DFT results

[SevenNet-0 (machine-learned potential)] TiMn2Pt3 (Cmmm) (remark: not the ground state; doubtful: it relaxed to a cell whose proportions differ from the given one's by over 8%): lowest Γ-point phonon frequency excluding acoustic modes (imaginary reported as negative) = 40.80 cm-1
[HSEsol] rhombohedral AgSrBa2 (R3m): density of electronic states g(E) within roughly 0.4 eV on either side of the Fermi level = 1.029 states/eV per atom
[GAM] HfZr3Se8 (R-3m), sheet, 2 layers: E_vac − E_CBM = 4.98 eV
[DFT (r2SCAN)] monoclinic ordered In0.5Al0.5S (C2): computed Eg (direct) = 2.151 eV